DFT results

Task: estimate the B2GP-PLYP-D3(BJ)//ωB97X-D3(BJ) result for the reaction SiCl2(PH3)(g) + e⁻ → SiCl(PH3)⁺(g) + Cl⁻(g) + e⁻ (remark: not checked against measurements).
Answer: thermochemical threshold energy at 0 K 7.15 eV

Q: What does PBE0-D3(BJ)//ωB97X-D3(BJ) give for the gas-phase dissociative ionization e⁻ + ZnEt2(NCMe) → ZnEt2⁺ + MeCN + 2 e⁻ (NCMe: acetonitrile) (remark: not checked against measurements)?
A: The thermochemical threshold energy at 0 K is 8.12 eV.

Q: What does CCSD(T)//ωB97X-D3(BJ) give for the gas-phase dissociative electron attachment e⁻ + GeH2(NCMe) → GeH2⁻ + MeCN (NCMe: acetonitrile) (remark: not checked against measurements)?
A: The thermochemical threshold energy at 0 K is -0.43 eV.

Q: What does r2SCAN-D4//ωB97X-D3(BJ) give for the electron-induced loss of a singly charged oxygen cation from gas-phase CoOBr leaving neutral CoBr and 2 free electrons (remark: not checked against measurements)?
A: The thermochemical threshold energy at 0 K is 18.42 eV.

Q: What does PBE0-D3(BJ)//ωB97X-D3(BJ) give for the electron-induced loss of a singly charged oxygen cation from gas-phase InO2 leaving neutral InO and 2 free electrons (remark: not checked against measurements)?
A: The thermochemical threshold energy at 0 K is 16.15 eV.

Q: What does CCSD(T)//ωB97X-D3(BJ) give for the ionizing electron–InCl3(PH3) collision producing InCl3 + PH3⁺ + 2e in the gas phase (remark: not checked against measurements)?
A: The thermochemical threshold energy at 0 K is 10.50 eV.

Task: estimate the ωB97M-V//ωB97X-D3(BJ) result for the gas-phase dissociative ionization e⁻ + MoCp(NH2) → MoCp + NH2⁺ + 2 e⁻ (remark: not checked against measurements).
Answer: thermochemical threshold energy at 0 K 15.35 eV

Q: What does B2GP-PLYP-D3(BJ)//ωB97X-D3(BJ) give for the gas-phase dissociative electron attachment e⁻ + AlH(NCO) → Al(NCO) + H⁻ (remark: not checked against measurements)?
A: The thermochemical threshold energy at 0 K is 1.04 eV.

Q: What does B2GP-PLYP-D3(BJ)//ωB97X-D3(BJ) give for the reaction SO2Cl(g) + e⁻ → SO2⁺(g) + Cl(g) + 2e⁻ (remark: not checked against measurements)?
A: The thermochemical threshold energy at 0 K is 12.62 eV.

Q: What does B2GP-PLYP-D3(BJ)//ωB97X-D3(BJ) give for the gas-phase ion-pair formation e⁻ + SnCl3(OAc) → SnCl3⁻ + OAc⁺ (rearranged) + e⁻ (remark: not checked against measurements)?
A: The thermochemical threshold energy at 0 K is 7.08 eV.

Task: estimate the CCSD(T)//ωB97X-D3(BJ) result for dissociative electron attachment to gas-phase IrCl(PF3) producing IrCl⁻ and PF3 (remark: not checked against measurements; a ground state's spin is unsure).
Answer: thermochemical threshold energy at 0 K 0.44 eV

Q: What does B2GP-PLYP-D3(BJ)//ωB97X-D3(BJ) give for the gas-phase dissociative ionization e⁻ + HfBr(NMe2) → HfBr⁺ + NMe2 + 2 e⁻ (remark: not checked against measurements; the spin-orbit correction may lower a closed shell slightly too much)?
A: The thermochemical threshold energy at 0 K is 11.16 eV.